DFT results

Task: estimate the r2SCAN meta-GGA result for Zn₁₇ZrSc in R3m.
Answer: interband ε2 (0.5 eV) 68, interband ε2 (0.75 eV) 62, interband ε2 (1 eV) 40, interband ε2 (1.25 eV) 29, interband ε2 (1.5 eV) 27 and interband ε2 (2 eV) 29

Q: What does r2SCAN meta-GGA give for SnAg₂Ca in Pmmn?
A: The interband ε2 (0.5 eV) is 14, the interband ε2 (0.75 eV) is 22, the interband ε2 (1 eV) is 26, the interband ε2 (1.25 eV) is 31, the interband ε2 (1.5 eV) is 36 and the interband ε2 (2 eV) is 26.

Q: What does r2SCAN meta-GGA give for In₂CuMg₈ in Immm?
A: The interband ε2 (3 eV) is 7.4 and the interband ε2 (5 eV) is 1.5.

Q: What does r2SCAN meta-GGA give for AlZnAg₂S₄ in I-4?
A: The interband ε2 (3 eV) is 0.63 and the interband ε2 (5 eV) is 4.7.

Q: What does r2SCAN meta-GGA give for Al₄Pt₃Ca₂Si in P-4m2?
A: The interband ε2 (3 eV) is 6.1 and the interband ε2 (5 eV) is 6.6.

Task: estimate the r2SCAN meta-GGA result for PdRh₅Y₆ in Cmmm.
Answer: interband ε2 (3 eV) 9.7 and interband ε2 (5 eV) 8.9

Task: estimate the r2SCAN meta-GGA result for Ga₂RhY in Cmcm.
Answer: interband ε2 (3 eV) 11 and interband ε2 (5 eV) 9.5

Task: estimate the r2SCAN+rVV10 result for AuTlS₂ in P4/mbm.
Answer: interband ε2 (0.5 eV) 0.02, interband ε2 (0.75 eV) 0.93, interband ε2 (1 eV) 1.3, interband ε2 (1.25 eV) 1.7, interband ε2 (1.5 eV) 2.3 and interband ε2 (2 eV) 8.3

Task: estimate the r2SCAN meta-GGA result for Sn₂PtRh₃ in Pmc2₁.
Answer: interband ε2 (3 eV) 12 and interband ε2 (5 eV) 8.2

Task: estimate the r2SCAN meta-GGA result for Ca4MgPd5 in P4/mmm.
Answer: interband ε2 (3 eV) 5.2 and interband ε2 (5 eV) 3.6

Q: What does r2SCAN meta-GGA give for NiSi₄P₄ in P1?
A: The interband ε2 (3 eV) is 17 and the interband ε2 (5 eV) is 17.

Task: estimate the r2SCAN meta-GGA result for Ti4CSe5 in C2/m.
Answer: interband ε2 (0.5 eV) 11, interband ε2 (0.75 eV) 14, interband ε2 (1 eV) 14, interband ε2 (1.25 eV) 14, interband ε2 (1.5 eV) 15 and interband ε2 (2 eV) 12

Task: estimate the r2SCAN meta-GGA result for YPd2In2 in P4/nmm.
Answer: interband ε2 (0.5 eV) 95, interband ε2 (0.75 eV) 49, interband ε2 (1 eV) 36, interband ε2 (1.25 eV) 27, interband ε2 (1.5 eV) 19 and interband ε2 (2 eV) 8.8

Task: estimate the r2SCAN meta-GGA result for SnPd₃Te in Pmc2₁.
Answer: interband ε2 (3 eV) 9.5 and interband ε2 (5 eV) 7.0

Q: What does r2SCAN meta-GGA give for PrRu3B2 in P6/mmm?
A: The interband ε2 (0.5 eV) is 55, the interband ε2 (0.75 eV) is 59, the interband ε2 (1 eV) is 56, the interband ε2 (1.25 eV) is 37, the interband ε2 (1.5 eV) is 19 and the interband ε2 (2 eV) is 15.

Q: What does r2SCAN meta-GGA give for Ga₂Hf₂Y in P4/mbm?
A: The interband ε2 (0.5 eV) is 60, the interband ε2 (0.75 eV) is 41, the interband ε2 (1 eV) is 27, the interband ε2 (1.25 eV) is 25, the interband ε2 (1.5 eV) is 16 and the interband ε2 (2 eV) is 11.